Simulation summary

transition-state theory on rev-vdW-DF2//r2SCAN+rVV10 (no better than guessing on published processes) run on clean (111) surface of copper in comparison with amorphous HfO2 bearing 6.7 OH per square nanometer, initial uptake of HfCl4 after the inhibitor 2,2,6,6-tetramethyl-3,5-heptanedione (enol) (100 Pa; a layer with a one-molecule gap in each cell wherever it stays), precursor gas at 10 Pa (remark: this method missed its lab check on sticking probabilities; first steps on ideal surfaces, not a film's selectivity; one patch of a glass that a learned potential made; the limits are for a further step that takes 1 s or no time; this approach missed its lab check on selectivity; uptake on Cu(111) is rough) finished: lower limit of log10 of the uptake rate on Cu(111) over that on HfO2 (150 °C) = -8.8, upper limit of log10 of the uptake rate on Cu(111) over that on HfO2 (150 °C) = 0.0